Experiment gives PbZrO3 (Pbam) a density of 8.3 g/cm³. Calculations on PbZrO3 (Pbam) with r²SCAN yield a theoretical density of 8.00 g/cm^3, a decomposition energy ΔE_d (compound minus competing phases) of 34 meV/atom and a cohesive energy of 6.12 eV atom⁻¹. With r²SCAN, we obtain for Sc2Zr2GeS8 (C2/m, monoclinic) a bulk elastic modulus of 44 GPa. Calculations on AuGaTe2 (I-42d, tetragonal) with HSE06 with spin-orbit coupling yield a computed energy gap of 0.00 eV. With r²SCAN, we obtain for the Lu2Hf2O7 (110) surface (C2/m, monoclinic) a γ_surf of 1.35 J m-2.